pyrochlore Ti2Y2O7 | G0W0 with spin-orbit coupling | computed band gap 4.81 eV
BaMg2Ga2N4 (P4/m), (100) surface | r2SCAN meta-GGA | surface energy 1.26 J/m2
Zn2SnGeAs4 (I-4), S on As's site | a hydrogen-like model (on r2SCAN's band mass) (remark: a hydrogen-like estimate) | defect's donor level by HSE06, below the conduction-band bottom 0.00 eV | defect's deepest level by HSE06, from the nearer band edge 0.00 eV
tetragonal SnPb3Te4 (P4/mmm) | r2SCAN+rVV10 | shear modulus 28 GPa | Young's modulus 70 GPa
MgHgTe2 (R3m), P on Te's site | a hydrogen-like model (on r2SCAN+rVV10's band mass) (remark: a hydrogen-like estimate) | defect's acceptor level, above the valence-band top 0.04 eV | defect's deepest level, from the nearer band edge 0.04 eV
orthorhombic MgLa2O2Se2 (Ibam) | DD-RSH-CAM with spin-orbit coupling | computed excess of the least direct gap over the band gap by DD-RSH-CAM 0.00 eV
orthorhombic AlSiCN (Pmn21) | derived from r2SCAN, and from the RPA on the lowest face (on RPBE's orbitals, with r2SCAN's relaxation) | Griffith toughness by the RPA 1.362 MPa √m
Mg16Ge7Si8CN32 (P1) | r2SCANh | computed band gap 3.54 eV
tetragonal PtFe8 (I4/mmm), C_i | r2SCAN meta-GGA | binding energy of one added C atom -0.84 eV | volume that one added C atom takes up 6.5 Å³ | change of the cell's net moment with one C atom added -0.89 μB
Y2Mn2O7 (Fd-3m), (111) surface | r2SCAN meta-GGA (remark: may be polar) | surface energy 1.45 J/m2
wolframite-type TaScO4 (P2/c) | HSE06 hybrid DFT | energy of the cheapest swap of two unlike atoms 1.01 eV
cubic RuZrTe (F-43m) | r2SCAN meta-GGA | computed least direct gap 1.46 eV